compound & symmetry & system & theory & average distance from each atom to its closest neighbor [angstrom] & film thickness measured between the outermost atomic centers [angstrom] & minimum distance between any two atoms [angstrom] \\
\hline
rhombohedral ZnHgS$_{2}$ & #160 & (11$\bar{2}$0)-oriented surface, film 6.0 angstroms in thickness & PBE & 2.353 & 4.534 & 2.284 \\